EuPo (space group Fm-3m) / r²SCAN+rVV10 / distance between the nearest europium and polonium atoms: 3.34 angstrom
Y4PTeSe2 (space group P2/m) / r²SCAN+rVV10 / distance between the nearest yttrium and phosphorus atoms: 2.77 angstrom / distance between the nearest yttrium and selenium atoms: 2.81 angstrom / distance between the nearest yttrium and tellurium atoms: 3.02 angstrom
NiPt3Zn2 (space group P4/mmm) / r2SCAN / distance between the nearest nickel and platinum atoms: 2.59 angstrom / distance between the nearest platinum and zinc atoms: 2.62 angstrom
Cs2NpI4Cl2 (space group C2/m) / r²SCAN+U / distance between the nearest neptunium and chlorine atoms: 2.58 angstrom / distance between the nearest neptunium and iodine atoms: 3.02 angstrom / distance between the nearest cesium and chlorine atoms: 3.61 angstrom